First-principles data

Crystal; Space group; Theory; Result
Zr3RuGa3; C2/m; r²SCAN; "number of 4p electrons per gallium atom in filled states 2.4; band center ε_4p − EF of occupied Ga states -2.50 eV"
V10Mn; C2/m, no. 12; r²SCAN; "number of 3d electrons per vanadium atom in filled states 4.0; band center ε_3d − EF of occupied V states -1.43 eV; number of 3d electrons per manganese atom in filled states 5.8; band center ε_3d − EF of occupied Mn states -2.10 eV"
Sr2RhF8; C2/m; r²SCAN; "number of 4d electrons per rhodium atom in filled states 6.6; normalized first moment of the occupied Rh 4d projected density of states about the VBM -3.36 eV; number of 2p electrons per fluorine atom in filled states 5.6; normalized first moment of the occupied F 2p projected density of states about the VBM -3.20 eV"
PdAm(IO3)4; P1, no. 1; r²SCAN; "number of 4d electrons per palladium atom in filled states 8.8; normalized first moment of the occupied Pd 4d projected density of states about the VBM -1.74 eV; number of 6d electrons per americium atom in filled states 1.0; normalized first moment of the occupied Am 6d projected density of states about the VBM -5.62 eV; number of 5f electrons per americium atom in filled states 6.3; normalized first moment of the occupied Am 5f projected density of states about the VBM -0.88 eV"
Sc2CuGa2; P4/mbm, no. 127; r²SCAN; "number of 3d electrons per scandium atom in filled states 1.8; band center ε_3d − EF of occupied Sc states -1.43 eV; number of 3d electrons per copper atom in filled states 9.7; band center ε_3d − EF of occupied Cu states -3.10 eV; number of 4s electrons per gallium atom in filled states 1.2; band center ε_4s − EF of occupied Ga states -6.50 eV"
Cs3RbAu6S5; P31m, no. 157; r²SCAN+rVV10; "number of 3p electrons per sulfur atom in filled states 4.8; normalized first moment of the occupied S 3p projected density of states about the VBM -2.57 eV"
MgO; Ibam, no. 72; r²SCAN; "number of 2p electrons per oxygen atom in filled states 5.5; normalized first moment of the occupied O 2p projected density of states about the VBM -1.77 eV"
MgMnS2; R3m; r²SCAN; "number of 3d electrons per manganese atom in filled states 5.3; normalized first moment of the occupied Mn 3d projected density of states about the VBM -2.26 eV; number of 3p electrons per sulfur atom in filled states 5.3; normalized first moment of the occupied S 3p projected density of states about the VBM -2.59 eV"
Ca2Pd2Bi3; C2/m, no. 12; r²SCAN+rVV10; "number of 4d electrons per palladium atom in filled states 9.5; band center ε_4d − EF of occupied Pd states -3.00 eV; number of 6s electrons per bismuth atom in filled states 1.8; band center ε_6s − EF of occupied Bi states -11.04 eV; number of 6p electrons per bismuth atom in filled states 3.6; band center ε_6p − EF of occupied Bi states -3.07 eV"
YCo2RuC; P4/mmm, no. 123; r²SCAN; "number of 4d electrons per yttrium atom in filled states 2.2; band center ε_4d − EF of occupied Y states -2.88 eV; number of 3d electrons per cobalt atom in filled states 7.8; band center ε_3d − EF of occupied Co states -2.27 eV; number of 4d electrons per ruthenium atom in filled states 7.2; band center ε_4d − EF of occupied Ru states -2.76 eV"
Rb4NaNp3O12; I4/mmm, no. 139; r²SCAN+U; "number of 4p electrons per rubidium atom in filled states 5.9; normalized first moment of the occupied Rb 4p projected density of states about the VBM -8.78 eV; number of 6d electrons per neptunium atom in filled states 1.7; normalized first moment of the occupied Np 6d projected density of states about the VBM -3.04 eV; number of 5f electrons per neptunium atom in filled states 3.6; normalized first moment of the occupied Np 5f projected density of states about the VBM -1.52 eV"
Fr2EuCl4; I4/mmm; r²SCAN+rVV10; "number of 5d electrons per europium atom in filled states 1.0; normalized first moment of the occupied Eu 5d projected density of states about the VBM -5.78 eV; number of 4f electrons per europium atom in filled states 7.0; normalized first moment of the occupied Eu 4f projected density of states about the VBM -0.11 eV; number of 3p electrons per chlorine atom in filled states 5.6; normalized first moment of the occupied Cl 3p projected density of states about the VBM -5.24 eV"
GaHPo; Cm, no. 8; r²SCAN+rVV10; "number of 4s electrons per gallium atom in filled states 1.2; normalized first moment of the occupied Ga 4s projected density of states about the VBM -6.08 eV; number of 4p electrons per gallium atom in filled states 1.9; normalized first moment of the occupied Ga 4p projected density of states about the VBM -3.35 eV; number of 1s electrons per hydrogen atom in filled states 1.0; normalized first moment of the occupied H 1s projected density of states about the VBM -6.08 eV"
Th3WN6; Cmc21; r²SCAN; "number of 2p electrons per nitrogen atom in filled states 3.9; normalized first moment of the occupied N 2p projected density of states about the VBM -2.09 eV"
Tl2Y2Te3Se; P3m1, no. 156; r²SCAN+rVV10; "number of 5p electrons per tellurium atom in filled states 4.6; normalized first moment of the occupied Te 5p projected density of states about the VBM -2.43 eV; number of 4p electrons per selenium atom in filled states 4.7; normalized first moment of the occupied Se 4p projected density of states about the VBM -2.98 eV"
Zr2CuGa3; P63/mmc, no. 194; r²SCAN; "number of 4p electrons per gallium atom in filled states 2.4; band center ε_4p − EF of occupied Ga states -3.64 eV"
CsTlMgBr6; P312, no. 149; r²SCAN+rVV10; "number of 5p electrons per cesium atom in filled states 6.0; normalized first moment of the occupied Cs 5p projected density of states about the VBM -6.47 eV; number of 6s electrons per thallium atom in filled states 1.1; normalized first moment of the occupied Tl 6s projected density of states about the VBM -5.35 eV; number of 6p electrons per thallium atom in filled states 1.4; number of 4p electrons per bromine atom in filled states 5.5"
BaGa2Sb2O7; R32, no. 155; r²SCAN; "number of 5p electrons per barium atom in filled states 5.9; normalized first moment of the occupied Ba 5p projected density of states about the VBM -10.73 eV; number of 4s electrons per gallium atom in filled states 0.5; normalized first moment of the occupied Ga 4s projected density of states about the VBM -5.72 eV; number of 4p electrons per gallium atom in filled states 0.8; normalized first moment of the occupied Ga 4p projected density of states about the VBM -3.43 eV"
Na2LiPt2O6; C2/m, no. 12; r²SCAN; "number of 5d electrons per platinum atom in filled states 7.5; band center ε_5d − EF of occupied Pt states -3.93 eV; number of 2p electrons per oxygen atom in filled states 4.9; band center ε_2p − EF of occupied O states -3.26 eV"
Th3SnC; Cmcm; r²SCAN; "number of 5p electrons per tin atom in filled states 2.8; band center ε_5p − EF of occupied Sn states -2.05 eV; number of 2p electrons per carbon atom in filled states 3.0; band center ε_2p − EF of occupied C states -2.40 eV"
Ba4Mg3Ga; P4/mmm, no. 123; r²SCAN; "number of 5p electrons per barium atom in filled states 6.0; band center ε_5p − EF of occupied Ba states -14.15 eV; number of 4s electrons per gallium atom in filled states 1.8; band center ε_4s − EF of occupied Ga states -5.52 eV; number of 4p electrons per gallium atom in filled states 2.8; band center ε_4p − EF of occupied Ga states -0.88 eV"
SrCuBi; P63/mmc; r²SCAN+rVV10; "number of 3d electrons per copper atom in filled states 9.9; band center ε_3d − EF of occupied Cu states -3.38 eV; number of 6s electrons per bismuth atom in filled states 1.8; band center ε_6s − EF of occupied Bi states -11.63 eV; number of 6p electrons per bismuth atom in filled states 4.6; band center ε_6p − EF of occupied Bi states -3.03 eV"
Ca2CoB10; Pbam, no. 55; r²SCAN; "number of 3d electrons per cobalt atom in filled states 7.6; band center ε_3d − EF of occupied Co states -2.76 eV; number of 2p electrons per boron atom in filled states 2.6; band center ε_2p − EF of occupied B states -4.45 eV"
C14H20Br2O2; P21/c, no. 14; r²SCAN+rVV10; "number of 4p electrons per bromine atom in filled states 5.0; normalized first moment of the occupied Br 4p projected density of states about the VBM -2.89 eV"
Ba4PdGa; C2/c, no. 15; r²SCAN; "number of 4p electrons per gallium atom in filled states 3.4; band center ε_4p − EF of occupied Ga states -0.72 eV"
La2CoPtC; P4/mmm; r²SCAN; "number of 5d electrons per platinum atom in filled states 9.0; band center ε_5d − EF of occupied Pt states -3.07 eV; number of 2p electrons per carbon atom in filled states 3.3; band center ε_2p − EF of occupied C states -3.04 eV"
KOH; Cmc21, no. 36; r²SCAN; "number of 3p electrons per potassium atom in filled states 6.0; normalized first moment of the occupied K 3p projected density of states about the VBM -11.94 eV; number of 2p electrons per oxygen atom in filled states 5.2; normalized first moment of the occupied O 2p projected density of states about the VBM -1.34 eV; number of 1s electrons per hydrogen atom in filled states 0.3; normalized first moment of the occupied H 1s projected density of states about the VBM -4.23 eV"
Sc5Zn2Te; I4/mcm, no. 140; r²SCAN; "number of 3d electrons per scandium atom in filled states 2.0; band center ε_3d − EF of occupied Sc states -1.44 eV; number of 3d electrons per zinc atom in filled states 9.9; band center ε_3d − EF of occupied Zn states -7.27 eV; number of 5s electrons per tellurium atom in filled states 1.7; band center ε_5s − EF of occupied Te states -12.96 eV"
SrCa2Al9; R-3m, no. 166; r²SCAN; "number of 3p electrons per aluminum atom in filled states 2.4; band center ε_3p − EF of occupied Al states -3.28 eV"
C17H12ClNO; P-1, no. 2; r²SCAN+rVV10; "number of 2p electrons per carbon atom in filled states 2.8; normalized first moment of the occupied C 2p projected density of states about the VBM -5.01 eV; number of 1s electrons per hydrogen atom in filled states 0.7; normalized first moment of the occupied H 1s projected density of states about the VBM -6.13 eV; number of 2p electrons per oxygen atom in filled states 4.7; normalized first moment of the occupied O 2p projected density of states about the VBM -2.97 eV"
BiInSn2Te4; I-4m2; r²SCAN+rVV10; "number of 6s electrons per bismuth atom in filled states 1.9; band center ε_6s − EF of occupied Bi states -11.35 eV; number of 6p electrons per bismuth atom in filled states 2.8; band center ε_6p − EF of occupied Bi states -3.57 eV; number of 5s electrons per indium atom in filled states 1.6; band center ε_5s − EF of occupied In states -4.12 eV"
TmCuSb2; P4/nmm, no. 129; r²SCAN; "number of 5p electrons per antimony atom in filled states 3.6; band center ε_5p − EF of occupied Sb states -3.38 eV"